Compound  System  Theory  Remark  Standard Gibbs free energy change at 25 °C [kJ/mol]
aqueous conversion of [Zr(C6H5O7)(OH)(H2O)4] (square antiprismatic, singlet, ligand bound by 1 alcohol O and 2 carboxyl O, protonated at carboxyl O) to [Zr(C6H6O7)(OH)2(H2O)] (octahedral, singlet, ligand bound by 1 alcohol OH and 2 carboxyl O, protonated at carboxyl O and coordinated alcohol O)  balanced by liquid water; ligand, in any protonation state: citrate  ωB97M-V/SMD//B3LYP-D4 with no outer waters  not checked against measurements  -1.8
aqueous conversion of [Ta(C7H3NO4)(OH)3(H2O)] (pentagonal bipyramidal, singlet, ligand bound by 2 carboxyl O and 1 ring N) to [Ta(C7H3NO4)(OH)3] (octahedral, singlet, ligand bound by 2 carboxyl O and 1 ring N)  balanced by liquid water; ligand, in any protonation state: dipicolinate  PBE0-D3(BJ)/SMD//B3LYP-D4 with no outer waters  not checked against measurements  16.2
aqueous conversion of [Cu(C2HO4)(H2O)5]⁺ (octahedral, doublet, ligand bound by 1 carboxyl O, protonated at carboxyl O) to [Cu(C2HO4)(H2O)4]⁺ (square pyramidal, doublet, ligand bound by 1 carboxyl O, protonated at carboxyl O)  balanced by liquid water; ligand, in any protonation state: oxalate  ωB97M-V/SMD//B3LYP-D4 with no outer waters  not checked against measurements  2.3
aqueous conversion of [MoO2Cl2(OH)(H2O)]⁻ (distorted octahedral, singlet) to [MoO2Cl2(OH)]⁻ (square pyramidal, singlet)  balanced by liquid water  r2SCAN-D4/SMD//B3LYP-D4 with no outer waters  not checked against measurements  0.7
the aqueous conversion of [Co(C2H4NO2)2(H2O)2] (octahedral, quartet, ligand bound by 2 amine N and 2 carboxyl O) to [Co(C2H4NO2)2(H2O)] (trigonal bipyramidal, quartet, ligand bound by 2 amine N and 2 carboxyl O)  balanced by liquid water; ligand, in any protonation state: glycinate  r2SCAN-D4/SMD//B3LYP-D4 with no outer waters  not checked against measurements  5.8
aqueous conversion of [Sn(C6H5N3)(OH)(H2O)2]⁺ (distorted seesaw, singlet, ligand bound by 1 ring N, protonated at ring N) to [Sn(C6H4N3)(H2O)3]⁺ (seesaw, singlet, ligand bound by 1 ring N)  balanced by liquid water; ligand, in any protonation state: benzotriazole  LC-ωPBE-D3(BJ)/SMD//B3LYP-D4 with no outer waters  not checked against measurements  8.2
aqueous conversion of [Nb(C4H4O6)(OH)3(H2O)] (distorted octahedral, singlet, ligand bound by 1 alcohol O and 1 carboxyl O, protonated at alcohol O and carboxyl O) to [NbO(C4H5O6)(OH)2(H2O)] (octahedral, singlet, ligand bound by 1 alcohol O and 1 carboxyl O, protonated at alcohol O and carboxyl O ×2)  balanced by liquid water; ligand, in any protonation state: L-tartrate  LC-ωPBE-D3(BJ)/SMD//B3LYP-D4 with no outer waters  not checked against measurements  15.8
aqueous conversion of [Sc(HPO4)(H2O)5]⁺ (pentagonal bipyramidal, singlet, ligand bound by 2 phosphoryl O, protonated at phosphoryl O) to [Sc(H2PO4)(OH)(H2O)5]⁺ (capped trigonal prismatic, singlet, ligand bound by 1 phosphoryl O, protonated at phosphoryl O ×2)  balanced by liquid water; ligand, in any protonation state: phosphate  PBE0-D3(BJ)/SMD//B3LYP-D4 with no outer waters  not checked against measurements  13.1
[TaO(NH₃)(OH)₃(H₂O)](aq) (distorted O_h, singlet) → [TaO(NH₃)(OH)₃](aq) (TBP, singlet)  balanced by liquid water  ωB97M-V/SMD//B3LYP-D4 with no outer waters  not checked against measurements  6.1
aqueous conversion of [In(C2H3N3)(H2O)5]³⁺ (octahedral, singlet, ligand bound by 1 ring N, protonated at ring N) to [In(C2H3N3)(H2O)6]³⁺ (pentagonal bipyramidal, singlet, ligand bound by 1 ring N, protonated at ring N)  balanced by liquid water; ligand, in any protonation state: 1,2,4-triazole  ωB97M-V/SMD//B3LYP-D4 with no outer waters  not checked against measurements  8.4
aqueous conversion of [Ga(C3H7NO2)(OH)(H2O)4]²⁺ (octahedral, singlet, ligand bound by 1 carboxyl O, protonated at amine N) to [Ga(C3H6NO2)(H2O)4]²⁺ (octahedral, singlet, ligand bound by 1 amine N and 1 carboxyl O)  balanced by liquid water; ligand, in any protonation state: β-alaninate  LC-ωPBE-D3(BJ)/SMD//B3LYP-D4 with no outer waters  not checked against measurements  -1.9
aqueous conversion of [Co(C6H5O3)(H2O)4]⁺ (octahedral, quartet, ligand bound by 1 carbonyl O and 1 phenolic O) to [Co(C6H5O3)(H2O)3]⁺ (trigonal bipyramidal, quartet, ligand bound by 1 carbonyl O and 1 phenolic O)  balanced by liquid water; ligand, in any protonation state: maltolate  LC-ωPBE-D3(BJ)/SMD//B3LYP-D4 with no outer waters  not checked against measurements  5.0
aqueous conversion of [MoO3(C9H6NO)(H2O)]⁻ (distorted octahedral, singlet, ligand bound by 1 phenolic O and 1 ring N) to [MoO3(C9H6NO)]⁻ (trigonal bipyramidal, singlet, ligand bound by 1 phenolic O and 1 ring N)  balanced by liquid water; ligand, in any protonation state: 8-hydroxyquinolinate  PBE0-D3(BJ)/SMD//B3LYP-D4 with no outer waters  not checked against measurements  -16.2
aqueous conversion of [Ce(C4H4O6)(H2O)6]²⁺ (square antiprismatic, singlet, ligand bound by 1 alcohol O and 1 carboxyl O, protonated at alcohol O and carboxyl O) to [Ce(C4H4O6)(H2O)6]²⁺ (capped square antiprismatic, singlet, ligand bound by 1 alcohol O, 1 alcohol OH and 1 carboxyl O, protonated at carboxyl O and coordinated alcohol O)  ligand, in any protonation state: L-tartrate  PBE0-D3(BJ)/SMD//B3LYP-D4 with no outer waters  not checked against measurements  14.2
aqueous conversion of [WF6(H2O)] (capped trigonal prismatic, singlet) to [WF6(H2O)2] (dodecahedral, singlet)  balanced by liquid water  PBE0-D3(BJ)/SMD//B3LYP-D4 with no outer waters  not checked against measurements  19.6
the aqueous conversion of [Zr(OH)(H2O)6]³⁺ (pentagonal bipyramidal, singlet) to [Zr(OH)(H2O)7]³⁺ (dodecahedral, singlet)  balanced by liquid water  r2SCAN-D4/SMD//B3LYP-D4 with no outer waters  not checked against measurements  -8.6
aqueous conversion of [WO2F(OH)2(H2O)]⁻ (distorted octahedral, singlet) to [WO2F(OH)2]⁻ (square pyramidal, singlet)  balanced by liquid water  LC-ωPBE-D3(BJ)/SMD//B3LYP-D4 with no outer waters  not checked against measurements  -6.7
aqueous conversion of [Y(H2O)8]³⁺ (square antiprismatic, singlet) to [Y(H2O)9]³⁺ (tricapped trigonal prismatic, singlet)  balanced by liquid water  ωB97M-V/SMD//B3LYP-D4 with 12 explicit outer waters and a learned potential's vibrations  not checked against measurements; unsure by about 10 kJ/mol  8.0
aqueous conversion of [Zn(C4H2O4)(H2O)5] (octahedral, singlet, ligand bound by 1 carboxyl O) to [Zn(C4H2O4)(H2O)3] (trigonal bipyramidal, singlet, ligand bound by 2 carboxyl O)  balanced by liquid water; ligand, in any protonation state: maleate  ωB97M-V/SMD//B3LYP-D4 with no outer waters  not checked against measurements  -2.7
aqueous conversion of [Fe(C2O4)(H2O)4] (octahedral, quintet, ligand bound by 2 carboxyl O) to [Fe(C2O4)(H2O)3] (trigonal bipyramidal, quintet, ligand bound by 2 carboxyl O)  balanced by liquid water; ligand, in any protonation state: oxalate  ωB97M-V/SMD//B3LYP-D4 with no outer waters  not checked against measurements  13.7
aqueous conversion of [Cu(C5H5N)(H2O)4]²⁺ (square pyramidal, doublet, ligand bound by 1 ring N) to [Cu(C5H5N)(H2O)5]²⁺ (octahedral, doublet, ligand bound by 1 ring N)  balanced by liquid water; ligand, in any protonation state: pyridine  ωB97M-V/SMD//B3LYP-D4 with 12 explicit outer waters and a learned potential's vibrations  not checked against measurements; unsure by about 10 kJ/mol  7.0
aqueous conversion of [Ag(C3H4N2)(OH)] (linear, singlet, ligand bound by 1 ring N, protonated at ring N) to [Ag(C3H3N2)(H2O)] (linear, singlet, ligand bound by 1 ring N)  balanced by liquid water; ligand, in any protonation state: pyrazole  ωB97M-V/SMD//B3LYP-D4 with no outer waters  not checked against measurements  5.9
aqueous conversion of [Co(C2H7NO)(OH)(H2O)3]⁺ (octahedral, quartet, ligand bound by 1 alcohol OH and 1 amine N, protonated at coordinated alcohol O) to [Co(C2H7NO)(OH)(H2O)4]⁺ (octahedral, quartet, ligand bound by 1 amine N, protonated at alcohol O)  balanced by liquid water; ligand, in any protonation state: ethanolamine  r2SCAN-D4/SMD//B3LYP-D4 with no outer waters  not checked against measurements  3.5
aqueous conversion of [Cu(C2O4)(H2O)4] (octahedral, doublet, ligand bound by 2 carboxyl O) to [Cu(C2O4)(H2O)2] (square planar, doublet, ligand bound by 2 carboxyl O)  balanced by liquid water; ligand, in any protonation state: oxalate  PBE0-D3(BJ)/SMD//B3LYP-D4 with no outer waters  not checked against measurements  -1.2